We ran r²SCAN on the germanium–vacancy complex (GeZr–VO) in monoclinic ZrO₂ [P2₁/c] (charge +2, on the O site with 3 Zr at 2.05 to 2.16 Å) (remark: such values missed their lab check) and found that its O 1s BE(defective) − BE(pristine), initial state only, single atom, higher-valued of 2 kinds of site at 3.1 Å from the defect centre is 0.39 eV, its initial-state O 1s core-level binding energy shift relative to the pristine crystal for an atom 3.2 Å from the defect center is 0.36 eV, its O 1s binding energy shift from the defect-free crystal in the initial-state approximation, for one atom 3.6 Å from the defect centre (lower value of 2 site types at this distance) is 0.49 eV, its O 1s BE(defective) − BE(pristine), initial state only, single atom, higher-valued of 2 kinds of site at 3.6 Å from the defect centre is 0.55 eV, its initial-state O 1s core-level binding energy shift relative to the pristine crystal for an atom 3.7 Å from the defect center is 0.29 eV and its initial-state O 1s core-level binding energy shift relative to the pristine crystal for an atom 3.9 Å from the defect center is 0.42 eV.
When a 2-atom Au cluster on Ru(0001), with a full layer of H in fcc hollows (lowest form found, unreacted with the surface) is calculated with GGA-PBEsol (remark: the same calculation in r2SCAN+rVV10 missed its lab check; rests on an intact structure that is metastable against reacting with the surface), the binding energy per atom relative to isolated adatoms (positive = bound) is 0.07 eV, the single-atom removal energy, referenced to an isolated adatom on the surface is 0.13 eV, the energy per atom relative to the bulk metal is 1.40 eV and the average binding energy per atom of the supported cluster, free-atom reference (positive = bound) is 2.34 eV.
We ran PBE0-D3(BJ)//ωB97X-D3(BJ) on the gas-phase dissociative ionization e⁻ + TiCl3(OCH2CF3) → TiCl3 + OCH2CF3⁺ (rearranged) + 2 e⁻ (remark: not checked against measurements) and found that its minimum energy thermochemically required for the reaction at 0 K is 11.79 eV.
We ran LAK on r²SCAN geometries on an O atom (neighbours Ga at 1.86 Å (which has 4 O), Zn at 1.90 Å (4 O), In at 2.10 Å (4 O); 2.7 Å from the defect) at an O vacancy (charge +1; the missing O was bonded to 2 In and 1 Zn; nearest metals Zn at 1.9 Å, In at 2.2 Å, In at 2.5 Å, Zn at 2.8 Å and Zn at 3.1 Å) in amorphous InGaZnO4 (cooled at 270 K/ps) (remark: a learned potential made the glass; this form is never the stable one in HSE06) and found that its s-orbital spin population in the atom's PAW sphere is 0.007 electrons and its on-site p spin magnetisation within the PAW radius is 0.058 electrons.
We ran scalar-relativistic ωB97M-V on the potassium–hafnium neutral-atom pair in isolation (lowest electronic state found, head-on collision, by centre-of-mass energy) (remark: not checked against measurements; lacks spin-orbit coupling, which matters here) and found that its distance of closest approach r_0 at E = 1 eV is 2.442 Å, its distance of closest approach r_0 at E = 3 eV is 2.078 Å, its distance of closest approach r_0 at E = 10 eV is 1.716 Å, its distance of closest approach r_0 at E = 30 eV is 1.409 Å and its distance of closest approach r_0 at E = 100 eV is 1.090 Å.
We ran ωB97M-V/SMD//B3LYP-D4 with 12 explicit outer waters on the aqueous species Ga(C₂H₃O₂)(OH)(H₂O)₄⁺ (octahedral, singlet, ligand bound by 1 carboxyl O; ligand, in any protonation state: acetate) and found that its total intrinsic atomic orbital (IAO) charge on the outer waters is 0.38 e.
When a C atom (bonded to H and 2 C; the 2nd highest in binding energy of 3 such; one of 2 alike) of gaseous phenol (isolated molecule) is calculated with r²SCAN ΔSCF on r²SCAN+rVV10 geometries, the C 1s BE (vs. E_vac, one-point calibration to experiment) is 290.12 eV, the ΔBE(C 1s) vs. gas-phase CH₄ (reference C bonded to 4 H) is -0.72 eV, the C 1s binding-energy shift excluding final-state relaxation, relative to C coordinated to 4 H in gaseous CH₄ is 0.62 eV and the core-hole screening part of the C 1s CLS relative to C coordinated to 4 H in an isolated CH₄ molecule is -1.34 eV.
When an isolated pair of neutral Fe and Ta atoms (lowest electronic state found, relative to the separate atoms) is calculated with scalar-relativistic r²SCAN (remark: not checked against measurements; lacks spin-orbit coupling, which matters here), the potential energy of interaction with the atoms 1 Å apart is 119.4 eV, the potential energy of interaction with the atoms 1.1 Å apart is 68.05 eV, the potential energy of interaction with the atoms 1.2 Å apart is 37.68 eV, the potential energy of interaction with the atoms 1.3 Å apart is 19.62 eV, the potential energy of interaction with the atoms 1.4 Å apart is 9.020 eV and the potential energy of interaction with the atoms 1.5 Å apart is 3.047 eV.
When Arᵢ diffusion in hexagonal La₂O₃ (path: the lowest for long-range travel within one plane, charge 0) is calculated with HSE (remark: a rival form or path lies close; not checked against measurements), the lowest principal component of the activation elastic dipole tensor, transition state minus the orientation average of the ground state (positive if the crystal expands) is -1.8 eV, the intermediate principal value of the saddle-point elastic dipole tensor relative to the orientation-averaged ground state (positive = expansive) is 8.3 eV and the max. principal value of the migration dipole tensor, transition state minus orientational average of the ground state (> 0 for expansion) is 27.6 eV.
We ran CCSD(T)//ωB97X-D3(BJ) on gaseous CoI(CO) (name: carbonyliodocobalt) (remark: not checked against measurements) and found that its vertical ionisation energy (VIE) is 8.68 eV and its EA (adiabatic) is 2.10 eV.
We ran DD-RSH-CAM on Hf on Sn's site in alpha-SnO [P4/nmm] (remark: this charge state isn't settled) and found that its nearest-neighbor Hf-O distance (charge state +2) is 2.02 Å, its magnitude of the Hf displacement from its lattice site for defect charge +2 is 0.17 Å, its nearest-neighbor Hf-O distance (charge state +1) is 2.04 Å and its magnitude of the Hf displacement from its lattice site for defect charge +1 is 0.25 Å.
When the reaction Mo((CH3)3CN)2(N(CH3)2)(NH3)* → Mo((CH3)3CN)2(N(CH3)2)* + NH3* on Mo/N-terminated β-Mo2N(001) is calculated with optB88-vdW//rev-vdW-DF2 (remark: this method puts whole depositions too far uphill; the program warned about an electronic state), the ΔE_r (each adsorbed species calculated separately) is -0.60 eV.
When the reaction [C4H10O3Si]H* + RuO4 → [C4H10O3Si]ORuO2(OH)* at a full inhibitor layer of butyltrihydroxysilane (bound by Si(nBu)(OH)3 + NH2* → SiC4H11O3* + NH3; 3.4 per nm²) on NH₂/NH-terminated amorphous Si₃N₄ (4.3 NH₂/nm², 4.3 NH/nm²) (1.16 nm² cell, gas at 10 Pa) is calculated with transition-state theory on r²SCAN+rVV10 (remark: not checked against measurements; its edge-sharing tetrahedra may be unusually reactive; one patch of a glass that a learned potential made; the slab has a lower form; with estimated vibrations), the common logarithm of the net per-site reaction rate in s⁻¹ at 150 °C, competition from other reactions ignored is -4.0, the common logarithm of the net per-site reaction rate in s⁻¹ at 250 °C, competition from other reactions ignored is -3.2 and the common logarithm of the net per-site reaction rate in s⁻¹ at 350 °C, competition from other reactions ignored is -2.6.
We ran r²SCAN+rVV10 on tetrakis(dimethylamido)hafnium adsorbed on a full inhibitor layer of aniline (bound by aniline → C6H6N* + H*; 4.5 per nm²), less one molecule per cell, on bare C54-phase TiSi₂(001) (1.57 nm² cell) (remark: the slab has a lower form) and found that its nearest-neighbor distance from the molecule's C to inhibitor H is 2.51 Å, its height of the precursor Hf atom above the topmost heavy atom of the undisturbed layer is 1.4 Å and its sum of the Bader net atomic charges over the adsorbed molecule is -0.01 e.
We ran RPBE//rev-vdW-DF2 on tmeda adsorbed on Co/Si-terminated CoSi(100) precovered with 15.4 Si per nm² (1.56 nm² cell, tmeda: tetramethylethylenediamine) (remark: the same calculation in rev-vdW-DF2 missed its lab check on clean surfaces; the surface itself rearranges; an adsorbed state may be short-lived; the layer is metastable) and found that its ΔE_ads (negative for stable adsorption) is 0.32 eV.
We ran HISS on rhenium at the silicon position (ReSi) in quartz (SiO₂) [P3₂21] (net spin 1 μB at charge 0 and 2 μB at charge -1, in a metastable form at charge -1) (remark: such values missed their lab check) and found that its vertical PL energy, conduction band electron captured by the defect at q = 0 is 0.95 eV, its vertical electron photoionization energy of the defect in charge state -1 is 3.94 eV, its E_em for hole capture at q = -1 (vertical, if radiative) is 5.03 eV and its vertical photoionisation energy for hole release from charge state 0 is 8.02 eV.
We ran HSE06 on r²SCAN geometries on an O atom (bonded to 2 In and 1 Zn; to 2 In, 1 Ga and 1 Zn without the defect; 2.02 Å from the defect) at an O vacancy (charge +2; the missing O was bonded to 3 In and 1 Zn; nearest metals Zn at 1.9 Å, In at 2.3 Å, In at 2.4 Å, In at 2.6 Å and In at 3.4 Å) in amorphous mixed oxide of indium, gallium and zinc in the atomic proportions 3:1:2 (remark: such values missed their lab check; a learned potential made the glass; includes a lasting rearrangement of the glass; the sign means little, as η is near 1) and found that its ¹⁷O NMR quadrupolar coupling parameter C_Q is 4.08 MHz.
We ran HSE on a Ti vacancy in a stack of monoclinic HfO2(001) between Ti3AlC(001) electrodes (in the electrode's outer plane at interface 1, at a site bonded to 4 Al + 1 C + 1 O, 7.5×10¹³ per cm²) (remark: one site in one model; includes another atom's leaving its site; another form of the defect shifts it differently; run without spin; only its sign was checked against measurements) and found that its ΔΦ_B,n (> 0 when the effective work function increases) is 0.03 eV.
When thermal ALD of Ir on Ir(111) using Ir(acac)(CO)₂ and B₂H₆ (doses: 10 Pa for 2 s then 100 Pa for 10 s, with 5 s purges, acac: acetylacetonate) is calculated with a mean-field microkinetic model on rev-vdW-DF2 (worse than guessing on published processes) (remark: this model missed its lab check; the model has no sink for the precursor's carbon, so any that stays limits growth; saturation is unsure, as dense layers rebuild the surface; no growth of Ir, with solid B favoured; that may be false, as this functional puts deposition too far uphill), the net per-cycle Ir growth at 200 °C is 0.00 atoms/nm².
We ran transition-state theory on r²SCAN+rVV10 on the reaction Si-O + H2 → Si-H + H-O of one molecule with one Si-O bond in organosilicate glass (SiCOH) with CH2 as a quarter of its bridges (modelled as Si32C16O48H32) (at one 1.62 Å bond picked as typical, with the attacked Si bonded to 3 O and 1 C, and the leaving O to 2 Si at an angle of 138° to the bond) (remark: not checked against measurements; the glass is a bond-switching model; no tunnelling or back reaction) and found that its pre-exponential factor including the ZPE term at 25 °C (log10 of the value in s⁻¹) is 10.6, its log₁₀ k (k in s⁻¹, from the reactant complex, 400 °C) is -11.1, its lg r at 400 °C (reaction frequency r per bond in s⁻¹, gas uptake equilibrated at 1 bar) is -15.7, its pre-exponential factor including the ZPE term at 400 °C (log10 of the value in s⁻¹) is 10.6, its log₁₀ k (k in s⁻¹, from the reactant complex, 900 °C) is -2.0 and its lg r at 900 °C (reaction frequency r per bond in s⁻¹, gas uptake equilibrated at 1 bar) is -6.3.
We ran ωB97M-V//PBE0-D3(BJ) on the gas-phase reaction P(NCO)3 → P(NCO)2 + NCO (remark: not checked against measurements) and found that its bond dissociation enthalpy at 298 K is 355.1 kJ mol⁻¹, its Gibbs energy change on reaction at 298 K and 1 bar is 304 kJ mol⁻¹, its Gibbs energy change on reaction at 500 K and 1 bar is 268 kJ mol⁻¹ and its Gibbs energy change on reaction at 700 K and 1 bar is 231 kJ mol⁻¹.
When the aluminum–potassium neutral-atom pair in isolation (lowest electronic state found, positive if the K end is positive) is calculated with scalar-relativistic r²SCAN, the net electric dipole at a pair distance of 1.5 Å is 6.49 D, the net electric dipole at a pair distance of 1.6 Å is 6.64 D, the net electric dipole at a pair distance of 1.8 Å is 6.77 D, the net electric dipole at a pair distance of 2 Å is 6.80 D, the net electric dipole at a pair distance of 2.2 Å is 6.90 D and the net electric dipole at a pair distance of 2.4 Å is 7.17 D.
When the fluorine–vacancy complex (FO–VAl) in sapphire (Al₂O₃) (charge 0, spin 1, about C1 symmetry, nucleus: O with 4 Al at 1.86 to 2.07 Å, 2.28 Å from the atom with the most spin) is calculated with r²SCAN on HSE06 geometries (remark: in a test radical the isotropic part was over 25% off the all-electron value), the ¹⁷O hyperfine coupling (A_xx + A_yy + A_zz)/3 is -19.2 MHz and the electron–nuclear dipolar coupling constant T for ¹⁷O (A∥ = A_iso + 2T) is -12.7 MHz.
We ran HSE on the gallium vacancy (VGa) in CuAu-type In₀.₅Ga₀.₅As (an ordered alloy, in its lowest form at each charge) (remark: not checked against measurements) and found that its change in defect formation energy at -1.5% volumetric strain under hydrostatic deformation, charge state -3, Fermi level at the VBM is -92 meV, its change in defect formation energy at -2% biaxial strain in the (001) plane for charge state -3, with the Fermi level at the VBM is -326 meV, its change in defect formation energy at -1% strain under uniaxial stress along [100] of the tetragonal cell for charge state -3, most favorable orientation, Fermi level at the VBM is -186 meV and its change in defect formation energy at +1% strain under uniaxial stress along [100] of the tetragonal cell for charge state -3, most favorable orientation, Fermi level at the VBM is -50 meV.